First-principles data

crystal  symmetry  case  theory  result
tetragonal CaWO₄  -  +3% uniaxial strain along [001]  optB88-vdW  calculated E_g (direct) 4.092 eV
S1 Te2 Zn3  P3m1  +1% uniaxial strain along [1-100], other dimensions held  GLLB-SC  calculated E_g (direct) 0.758 eV
radium strontium aluminum arsenide Ra₂SrAl₂As₄  C2/m  -  HSE06 hybrid DFT  calculated E_g (direct) 0.841 eV
Ag2 Bi2 O4 Se2 Zr1  I4/mmm  -1.5% biaxial strain in the (001) plane  r2SCAN meta-GGA  calculated E_g (direct) 1.426 eV
ordered Sn₀.₂Si₀.₈  I4̄m2  -  mBJ+SOC  calculated E_g (direct) 0.745 eV
LiLuNiPb  F-43m  -  HSE06 hybrid DFT  calculated E_g (direct) 0.964 eV; hole eff. mass (directional harmonic avg.) 0.182 mₑ
C10HgMn2O10  P-1  -  optB86b-vdW+U  calculated E_g (direct) 2.845 eV
Cd1 O7 Si2 Zr1  C2  -4.5% uniaxial strain along [100], other dimensions held  BEEF-vdW  calculated E_g (direct) 4.224 eV